Computed values

WC predicts that cubic titanium hydride has a density of electronic states g(E) within roughly 0.4 eV on either side of the Fermi level of 0.469 states/eV per atom.

PBEsol gives a neutral carbon-site vacancy in Nb2CN [Imm2, No. 44] (32-site supercell) a density of electronic states g(E) within roughly 0.4 eV on either side of the Fermi level of 0.475 states/eV per atom.

PBEsol gives a neutral arsenic-site vacancy (site 2 of 2) in Pd2As [P31m, No. 157] (27-site supercell) a density of electronic states g(E) within roughly 0.4 eV on either side of the Fermi level of 0.411 states/eV per atom.

PBE+rVV10L gives HfZrC2 [R-3m] a density of electronic states g(E) within roughly 0.4 eV on either side of the Fermi level of 0.153 states/eV per atom.

PBE+D3(BJ) predicts that P substituting for Ge in SnGe [R-3m] (7.14% P) has a density of electronic states g(E) within roughly 0.4 eV on either side of the Fermi level of 0.120 states/eV per atom.

PBEsol predicts that CdZn [Pm-3m] has a density of electronic states g(E) within roughly 0.4 eV on either side of the Fermi level of 0.343 states/eV per atom.

LDA predicts that the neutral antimony self-interstitial in Zr4GeSb7 [Pm, No. 6] (24-site supercell) has a density of electronic states g(E) within roughly 0.4 eV on either side of the Fermi level of 0.405 states/eV per atom.

LDA gives a neutral silicon-site vacancy (site 1 of 4) in ordered Sn0.1Si0.4Ge0.5 [R3m, No. 160] (30-site supercell) a density of electronic states g(E) within roughly 0.4 eV on either side of the Fermi level of 0.195 states/eV per atom.